DFT results

Calculations on an O vacancy in amorphous In-Ga-Zn oxide (In:Ga:Zn = 3:1:2) (168-atom sample no. 4) with HSE06 + transition-state theory with r²SCAN prefactors (remark: a learned potential made the glass; not checked against measurements; corrected for the glass's own relaxation) yield a log10 of the diffusivity's Arrhenius prefactor in cm²/s (charge +2, 100 to 400 °C) of -0.2.